First-principles data

We ran r2SCAN on HfZrPtSe3STe2 (Cm) (remark: doubtful: it includes the strain energy of another functional's geometry) and found that its ΔE_mix vs. Cm Hf2PtSe3STe2 and Cm Zr2PtSe3STe2 is -1.310 meV atom⁻¹.